Calculations on an O atom (bonded to 2 In and 2 Zn; 2.81 Å from the defect) at interstitial H (charge -1; as H on metal; nearest metals In at 1.9 Å, In at 1.9 Å, In at 2.5 Å, In at 3.1 Å and In at 3.4 Å) in amorphous indium zinc oxide with an atomic In:Zn ratio of 2:1 with r²SCAN (remark: such values missed their lab check; a learned potential made the glass; the structure isn't a minimum in HSE06; usually not the lowest form at this charge; includes a lasting rearrangement of the glass) yield a ¹⁷O C_Q of -2.58 MHz and a η (EFG) of 0.39.

With RPBE//rev-vdW-DF2, we obtain for NH3 adsorbed on Ir(111) precovered with 1.9 hfac per nm² (1.61 nm² cell, hfac: hexafluoroacetylacetonate) (remark: the same calculation in rev-vdW-DF2 missed its lab check on clean surfaces) a chemisorption or physisorption energy (negative if bound) of -0.75 eV.

Calculations on a substitutional Zn impurity paired with a substitutional C impurity in Si-I (in its lowest form at each charge) with HSE06 (remark: the spin is unsure) yield a thermodynamic transition level ε(0/-1) relative to the valence band maximum at a hydrostatic volumetric strain of -1.5% of 0.339 eV, a thermodynamic transition level ε(0/-1) relative to the valence band maximum at a hydrostatic volumetric strain of +1.5% of 0.361 eV, an Ev-referenced 0/-1 charge-state transition energy at -2% biaxial strain in the (001) plane, most favourable orientation of 0.153 eV, an Ev-referenced 0/-1 charge-state transition energy at +2% biaxial strain in the (001) plane, most favourable orientation of 0.136 eV, a thermodynamic transition level (0/-1) relative to the valence band maximum, uniaxial stress along [110] giving -1% strain, energetically preferred orientation of 0.242 eV and a thermodynamic transition level (0/-1) relative to the valence band maximum, uniaxial stress along [110] giving +1% strain, energetically preferred orientation of 0.329 eV.

Calculations on SiHMe3 adsorbed on bare wurtzite ZnO(10-10) (coverage 0.75 per nm², reacted: split into SiC3H9 (on O) and H (on Zn), 1 Si-H bond opened) with HSE06-D3//r²SCAN+rVV10 (remark: not checked against measurements; other products may be lower) yield a reactive chemisorption energy, gas-phase reference (negative = exothermic) of -1.81 eV.

With r²SCAN+rVV10 on rescaled r²SCAN geometries, we obtain for a Cl interstitial defect in TiAl (P4/mmm) (under 1 bar each of HCl and H2, if no compound forms) (remark: not checked against measurements; run without spin, though r2SCAN would give the crystal moments) a log10 of the chlorine solubility (atoms per host atom) at 100 °C of -44.5, a log10 of the chlorine solubility (atoms per host atom) at 400 °C of -27.1 and a log10 of the chlorine solubility (atoms per host atom) at 800 °C of -18.9.

Calculations on vanadium (V, which isn't a vacancy) on B's site in BN (F-43m) (net spin 2 μB at charge 0 and 3 μB at charge -1) with HSE06 (remark: such values missed their lab check) yield a 0 K emission peak width (FWHM) for capture of a VBM hole by the -1 charge state of 0.53 eV.

With ωB97M-V//r²SCAN+rVV10 with a CCSD(T) cluster correction, we obtain for the ligand transfer O* + GeF4 → O-GeF3* + F*, which hands F to a top Si atom (originally bonded to 4 O) on amorphous SiO2 bearing 1.4 free OH groups per nm² (1.45 nm² cell) (remark: not checked against measurements; a higher saddle may lie on the way; one patch of a glass that a learned potential made; the saddle covers only a later part of the step; the saddle covers only part of the step; the site is in a strained three-membered ring; the surface is metastable, as it has a lower form) a reverse activation barrier, Ea,rev of 2.21 eV.

With ωB97M-V//r²SCAN+rVV10, we obtain for the reaction Mg* + 2 F* + Hacnac(g) → Mg vacancy + MgF(acnac)(g) + HF(g) (acnac = 4-iminopent-2-en-2-olate) at a top Mg atom (originally bonded to 5 F) on MgF2 (110) (1.58 nm² cell) (remark: r2SCAN+rVV10 missed its lab check on which materials etch) a ΔE_rxn per atom removed (overall reaction) of 5.31 eV.